DFT results

We ran GGA-PBE on V_O[0] (next to 1 Ge) in ordered ZrGe0.5Si0.5O4 in I-4 (24-atom cell, from the pure elements) and found that its energy of formation is 3.62 eV.
We ran PET-OMat-S (machine-learned potential) on a neutral Ga vacancy in ZnGaPS in R3m (28-atom cell, from the pure elements) and found that its energy of formation is 4.39 eV.